First-principles data

We ran rev-vdW-DF2 on CHOH* on Ir(111) at an acac precoverage of 1.9 nm⁻² (1.61 nm² cell, acac: acetylacetonate) and found that its nearest-neighbour C_ads–Ir_surf distance is 2.05 Å, its nearest-neighbour O_ads–Ir_surf distance is 2.24 Å, its adsorbate C–H bond length is 1.10 Å, its adsorbate C–O bond length is 1.45 Å and its adsorbate O–H bond length is 1.02 Å.